First-principles data

compound & case & theory & remark & result \\
\hline
amorphous SiO2 surface bearing 4.1 OH groups per nm² & reaction O-H* + MoCl5 → O-MoCl4* + HCl at a full inhibitor layer of benzotriazole (bound by benzotriazole + OH* → C6H4N3* + H2O; 2.1 per nm²), less one molecule per cell,, 1.45 nm² periodic slab, gas held at 10 Pa & transition-state theory on rev-vdW-DF2//r²SCAN+rVV10 & not checked against measurements; one patch of a glass that a learned potential made; the reference layer relaxed to a lower form; the slab has a lower form; with estimated vibrations & log10(r_net / s⁻¹) per site at 250 °C, competing reactions neglected 0.3; log10(r_net / s⁻¹) per site at 400 °C, competing reactions neglected 0.0; log10(r_net / s⁻¹) per site at 550 °C, competing reactions neglected -0.1 \\
amorphous HfO2 surface bearing 6.7 OH groups per nm² & reaction O-H* + MoO2Cl2 → O-MoO2Cl* + HCl at a full inhibitor layer of butanethiol (bound by BuSH + OH* → C4H9S* + H2O; 3.3 per nm²), less one molecule per cell,, 1.19 nm² periodic slab, gas held at 10 Pa & transition-state theory on HSE06-D3(BJ)//r²SCAN+rVV10 & not checked against measurements; one patch of a glass that a learned potential made; with estimated vibrations & log10(r_net / s⁻¹) per site at 250 °C, competing reactions neglected 4.2; log10(r_net / s⁻¹) per site at 400 °C, competing reactions neglected 4.1; log10(r_net / s⁻¹) per site at 550 °C, competing reactions neglected 3.6 \\
OH- and NH-terminated β-Si3N4(0001) (6.0 OH/nm², 6.0 NH/nm²) & reaction Ru(acac)2(CO)2 → Ru(acac)2(CO)* + CO (Ru(acac)2(CO)2 = bis(acetylacetonato)dicarbonylruthenium), 1.50 nm² periodic slab, gas held at 10 Pa & transition-state theory on rev-vdW-DF2//r²SCAN+rVV10 & this method missed its lab check on sticking probabilities; a lower path may exist; the saddle may be that of another motion; the slab has a lower form; with estimated vibrations & log10(r_net / s⁻¹) per site at 150 °C, competing reactions neglected -19.1; log10(r_net / s⁻¹) per site at 250 °C, competing reactions neglected -16.0; log10(r_net / s⁻¹) per site at 350 °C, competing reactions neglected -13.8; log10(r_net / s⁻¹) per site at 450 °C, competing reactions neglected -12.2 \\
bare Ru(0001) & reaction [C4H10O3P]H* + Hf(MeCp)2Me(OMe) → [C4H10O3P]Hf(MeCp)2(OMe)* + CH4 (Hf(MeCp)2Me(OMe) = methoxo(methyl)bis(methylcyclopentadienyl)hafnium) at a full inhibitor layer of butylphosphonic acid (bound by BuPO3H2 → PC4H10O3* + ½ H2; 5.7 per nm²), less one molecule per cell,, 1.57 nm² cell, gas at 10 Pa & transition-state theory on rev-vdW-DF2//r²SCAN+rVV10 & not checked against measurements; from a constrained structure, not a true saddle; the final products' energy is unknown; the reference layer relaxed to a lower form; with estimated vibrations & log10(r_net / s⁻¹) per site at 150 °C, competing reactions neglected -42.6; log10(r_net / s⁻¹) per site at 250 °C, competing reactions neglected -35.4; log10(r_net / s⁻¹) per site at 350 °C, competing reactions neglected -30.4 \\
amorphous Al2O3 with 7.2 OH per nm² & reaction SiMe2(nOct)(NMe2) → SiMe2(nOct)* + NMe2* (SiMe2(nOct)(NMe2) = (dimethylamino)dimethyl(octyl)silane), 2.22 nm² cell, gas at 10 Pa & transition-state theory on rev-vdW-DF2//r²SCAN+rVV10 & this method missed its lab check on sticking probabilities; a lower path may exist; crowded by its periodic images; one patch of a glass that a learned potential made; other bonds change too; the product can fall back, so it assumes a further step that takes 1 s; the slab has a lower form; with estimated vibrations & log10(r_net / s⁻¹) per site at 150 °C, competing reactions neglected -13.0; log10(r_net / s⁻¹) per site at 250 °C, competing reactions neglected -13.1; log10(r_net / s⁻¹) per site at 350 °C, competing reactions neglected -14.0; log10(r_net / s⁻¹) per site at 450 °C, competing reactions neglected -14.6 \\